Calculated properties

Compound & Case & Theory & Remark & Result \\
\hline
non-crystalline In2O3 & O atom (bonded to 4 In at 2.08 to 2.40 Å), quenched sample no. 1, free of defects & LAK on r2SCAN geometries & such values missed their lab check; a learned potential made the glass & quadrupole coupling C_Q of ¹⁷O 3.78 MHz \\
non-crystalline InGaZnO4 & O atom (bonded to 3 In; 3.43 Å from the defect) at an O vacancy holding one H (charge -1; as H on metal; the missing O was bonded to 3 In and 1 Zn; nearest metals Zn at 1.6 Å, In at 2.0 Å, In at 2.3 Å, In at 2.5 Å and Ga at 3.6 Å) & LAK on r2SCAN geometries & such values missed their lab check; a learned potential made the glass; metals trap two of the electrons, and in HSE06 such forms are almost never as stable as charge +1 & quadrupole coupling C_Q of ¹⁷O 4.40 MHz \\
amorphous oxide of In and Ga in the atomic ratio 1:2 & O atom (bonded to 2 In and 2 Ga at 1.98 to 2.22 Å), quenched sample no. 2, free of defects & r2SCAN with semicore states & such values missed their lab check; a learned potential made the glass & quadrupole coupling C_Q of ¹⁷O -1.93 MHz \\
amorphous oxide of In and Ga in the atomic ratio 1:1 & O atom (bonded to 2 In and 1 Ga at 1.85 to 2.13 Å), quenched sample no. 2, free of defects & DFT (r2SCAN) & such values missed their lab check; a learned potential made the glass & quadrupole coupling C_Q of ¹⁷O 5.37 MHz; field-gradient asymmetry η 0.22 \\
a-InGaZnO (In:Ga:Zn = 1:3:6) & O atom (bonded to 1 Ga and 2 Zn; 2.56 Å from the defect) at interstitial H (charge +1; as a hydroxyl; nearest metals Ga at 2.4 Å, Zn at 2.4 Å, Zn at 2.6 Å, Ga at 3.2 Å and Zn at 3.4 Å) & HSE06 on r2SCAN geometries & such values missed their lab check; a learned potential made the glass & quadrupole coupling C_Q of ¹⁷O 5.53 MHz \\
amorphous oxide of Ga and Zn in the atomic ratio 1:1 & O atom (bonded to 1 Ga and 3 Zn; to 1 Ga and 2 Zn without the defect; 2.30 Å from the defect) at an O vacancy (charge +2; the missing O was bonded to 1 Ga and 3 Zn; nearest metals Ga at 2.1 Å, Zn at 2.2 Å, Zn at 2.2 Å, Zn at 2.2 Å and Ga at 3.0 Å) & HSE06 on r2SCAN geometries & such values missed their lab check; a learned potential made the glass; includes a lasting rearrangement of the glass & quadrupole coupling C_Q of ¹⁷O -2.59 MHz \\
a-InGaZnO (In:Ga:Zn = 1:3:2) & O atom (bonded to 2 In and 1 Ga at 1.82 to 2.23 Å), quenched sample no. 3, free of defects & r2SCAN with semicore states & such values missed their lab check; a learned potential made the glass & quadrupole coupling C_Q of ¹⁷O 4.00 MHz \\
a-InGaZnO (In:Ga:Zn = 2:2:1) & O atom (bonded to 2 In and 2 Ga at 1.88 to 2.45 Å), quenched sample no. 6, free of defects & HSE06 on r2SCAN geometries & such values missed their lab check; a learned potential made the glass & quadrupole coupling C_Q of ¹⁷O 4.56 MHz \\
a-InGaZnO (In:Ga:Zn = 1:4:1) & O atom (bonded to 2 Ga and 2 Zn; 3.36 Å from the defect) at interstitial H (charge -1; as H on metal; nearest metals In at 1.9 Å, In at 2.0 Å, Zn at 2.8 Å, In at 2.9 Å and Ga at 3.2 Å) & LAK on r2SCAN geometries & such values missed their lab check; a learned potential made the glass; usually not the lowest form at this charge & quadrupole coupling C_Q of ¹⁷O -2.09 MHz \\
a-InGaZnO (In:Ga:Zn = 4:1:1) & O atom (bonded to 1 Ga and 3 Zn; 2.95 Å from the defect) at an O vacancy (charge 0; the missing O was bonded to 1 In, 1 Ga and 2 Zn; nearest metals Ga at 1.6 Å, In at 1.7 Å, Zn at 2.4 Å, Zn at 2.5 Å and Zn at 3.5 Å) & DFT (r2SCAN) & such values missed their lab check; a learned potential made the glass; the sign means little, as η is near 1 & quadrupole coupling C_Q of ¹⁷O 1.74 MHz; field-gradient asymmetry η 0.91 \\
amorphous oxide of In and Zn in the atomic ratio 1:3 & O atom (bonded to 2 In and 2 Zn; 3.87 Å from the defect) at interstitial H (charge +1; as a hydroxyl; nearest metals Zn at 2.3 Å, Zn at 2.3 Å, Zn at 2.5 Å, Zn at 2.5 Å and In at 2.6 Å) & LAK on r2SCAN geometries & such values missed their lab check; a learned potential made the glass & quadrupole coupling C_Q of ¹⁷O 2.46 MHz \\
a-InGaZnO (In:Ga:Zn = 5:1:3) & O atom (neighbours In at 2.07 Å (which has 5 O), In at 2.09 Å (6 O), In at 2.20 Å (6 O); 3.6 Å from the defect) at an O vacancy (charge 0; the missing O was bonded to 2 In, 1 Ga and 1 Zn; nearest metals In at 1.6 Å, In at 2.0 Å, Zn at 2.5 Å, Ga at 2.8 Å and Zn at 3.6 Å) & LAK on r2SCAN geometries & such values missed their lab check; a learned potential made the glass & quadrupole coupling C_Q of ¹⁷O 2.96 MHz; field-gradient asymmetry η 0.58 \\